monoclinic Cu₂ZnGeTe₄ (space group Pc, monoclinic) by hybrid DFT (HSE06) => calculated E_gap 0.7 eV
HgCdAs4 (space group Pc) by hybrid DFT (HSE06) => calculated E_gap 1.3 eV
rhombohedral SnSi₄ (space group R-3m, rhombohedral) by DFT (r2SCAN) => calculated E_gap 0.2 eV
monoclinic BAsO₃ (space group Cc, monoclinic) by DFT (r2SCAN) => calculated E_gap 5.0 eV